DFT results

Compound & Theory & Remark & Result \\
\hline
single Rh adatom at an Ag-substituted A-type step of Rh(111), with every second edge atom replaced by Ag & transition-state theory on r²SCAN+rVV10 with PBEsol's prefactor & this method missed its lab check on barriers; the adatom is metastable, as it's lower once it enters or rearranges the surface; the slab's magnetism may be an artefact; the added element's arrangement is assumed & rate per path of hopping along the step's foot (25 °C) 7.6 s⁻¹; rate per path of hopping along the step's foot (100 °C) 1700 s⁻¹; rate per path of hopping along the step's foot (250 °C) 810000 s⁻¹; rate per path of hopping along the step's foot (400 °C) 2.5e+07 s⁻¹ \\
single Cu adatom at an Al-substituted B-type step of Cu(111), with every second edge atom replaced by Al & transition-state theory on r²SCAN+rVV10 & this method missed its lab check on barriers; the added element's arrangement is assumed & rate per path of hopping along the step's foot (25 °C) 910000 s⁻¹; rate per path of hopping along the step's foot (100 °C) 1.8e+07 s⁻¹; rate per path of hopping along the step's foot (250 °C) 5.3e+08 s⁻¹; rate per path of hopping along the step's foot (400 °C) 3.5e+09 s⁻¹ \\
single Cu adatom at a type-A step edge (square microfacet) of Ru(0001) & transition-state theory on r²SCAN+rVV10 with PBEsol's prefactor & this method missed its lab check on barriers; the slab's magnetism may be an artefact & rate per path of hopping along the step's foot (25 °C) 4600 s⁻¹; rate per path of hopping along the step's foot (100 °C) 310000 s⁻¹; rate per path of hopping along the step's foot (250 °C) 3.7e+07 s⁻¹; rate per path of hopping along the step's foot (400 °C) 5.2e+08 s⁻¹ \\
a single Rh adatom at an A step (with a square microfacet) of Ir(111) & transition-state theory on RPBE with r²SCAN+rVV10's prefactor & the same calculation in r2SCAN+rVV10 missed its lab check on barriers & rate per path of hopping along the step's foot (25 °C) 0.0039 s⁻¹; rate per path of hopping along the step's foot (100 °C) 4.4 s⁻¹; rate per path of hopping along the step's foot (250 °C) 13000 s⁻¹; rate per path of hopping along the step's foot (400 °C) 1.1e+06 s⁻¹ \\
single Ru adatom at a type-A step edge (square microfacet) of Pt(111) & transition-state theory on r²SCAN+rVV10 with PBEsol's prefactor & this method missed its lab check on barriers; the adatom is metastable, as it's lower once it enters or rearranges the surface; the slab's magnetism may be an artefact & rate per path of hopping along the step's foot (25 °C) 0.024 s⁻¹; rate per path of hopping along the step's foot (100 °C) 18 s⁻¹; rate per path of hopping along the step's foot (250 °C) 36000 s⁻¹; rate per path of hopping along the step's foot (400 °C) 2.4e+06 s⁻¹ \\
single Ru adatom at a type-A step edge (square microfacet) of Co(0001) & transition-state theory on r²SCAN+rVV10 with RPBE's prefactor & this method missed its lab check on barriers & rate per path of hopping along the step's foot (25 °C) 4.1e+09 s⁻¹; rate per path of hopping along the step's foot (100 °C) 1.5e+10 s⁻¹; rate per path of hopping along the step's foot (250 °C) 6.9e+10 s⁻¹ \\
single Mo adatom at a close-packed step on Mo(110) with Cu in every other edge site & transition-state theory on r²SCAN+rVV10 & this method missed its lab check on barriers; the adatom is metastable, as it's lower once it enters or rearranges the surface; the slab's magnetism may be an artefact; the added element's arrangement is assumed & rate per path of hopping along the step's foot (25 °C) 7.2 s⁻¹; rate per path of hopping along the step's foot (100 °C) 1500 s⁻¹; rate per path of hopping along the step's foot (250 °C) 680000 s⁻¹; rate per path of hopping along the step's foot (400 °C) 2e+07 s⁻¹ \\
single Au adatom at a type-A step edge (square microfacet) of Al(111) & transition-state theory on PBEsol with r²SCAN+rVV10's prefactor & the same calculation in r2SCAN+rVV10 missed its lab check on barriers & rate per path of hopping along the step's foot (25 °C) 17000 s⁻¹; rate per path of hopping along the step's foot (100 °C) 740000 s⁻¹; rate per path of hopping along the step's foot (250 °C) 5.5e+07 s⁻¹; rate per path of hopping along the step's foot (400 °C) 6e+08 s⁻¹ \\
single copper adatom at a close-packed step of Ta(110) & transition-state theory on PBEsol & the same calculation in r2SCAN+rVV10 missed its lab check on barriers & rate per path of hopping along the step's foot (25 °C) 1.2e+06 s⁻¹; rate per path of hopping along the step's foot (100 °C) 2.3e+07 s⁻¹; rate per path of hopping along the step's foot (250 °C) 6.4e+08 s⁻¹; rate per path of hopping along the step's foot (400 °C) 4e+09 s⁻¹ \\
single molybdenum adatom at a close-packed step of W(110) & transition-state theory on PBEsol with r²SCAN+rVV10's prefactor & the same calculation in r2SCAN+rVV10 missed its lab check on barriers & rate per path of hopping along the step's foot (25 °C) 0.26 s⁻¹; rate per path of hopping along the step's foot (100 °C) 110 s⁻¹; rate per path of hopping along the step's foot (250 °C) 110000 s⁻¹; rate per path of hopping along the step's foot (400 °C) 5.1e+06 s⁻¹ \\
a single Ag adatom at an A step (with a square microfacet) of Ag(111) & transition-state theory on PBEsol with r²SCAN+rVV10's prefactor & the same calculation in r2SCAN+rVV10 missed its lab check on barriers & rate per path of hopping along the step's foot (25 °C) 1.5e+07 s⁻¹; rate per path of hopping along the step's foot (100 °C) 1.7e+08 s⁻¹; rate per path of hopping along the step's foot (250 °C) 2.6e+09 s⁻¹; rate per path of hopping along the step's foot (400 °C) 1.2e+10 s⁻¹ \\
isolated Cu(ads) at step B (triangular microfacet) of Au(111) & transition-state theory on RPBE with r²SCAN+rVV10's prefactor & the same calculation in r2SCAN+rVV10 missed its lab check on barriers & rate per path of hopping along the step's foot (25 °C) 2.3e+09 s⁻¹; rate per path of hopping along the step's foot (100 °C) 9.2e+09 s⁻¹; rate per path of hopping along the step's foot (250 °C) 4.4e+10 s⁻¹; rate per path of hopping along the step's foot (400 °C) 1.1e+11 s⁻¹ \\